| formula | case | functional | remark | shortest Hf–Cl bond [Å] | longest Hf–Cl bond length [Å] | minimum Hf–N bond distance to the substrate [Å] | distance from Hf to the farthest surface N atom bonded to it [Å] | vertical distance above the highest heavy atom of the adsorbate-free surface [Å] |
|---|---|---|---|---|---|---|---|---|
| β-Si3N4(0001) with 6.0 NH2 and 6.0 NH per nm² | Hf atom (in Cl3Hf; bonded to 3 Cl, and to 4 N of the surface) of the adsorbed product of the step N-H* + HfCl4 → N-HfCl3* + HCl, coverage 0.67 per nm² | r2SCAN+rVV10 | the product may have lower forms | 2.44 | 2.52 | 2.10 | 2.51 | 0.6 |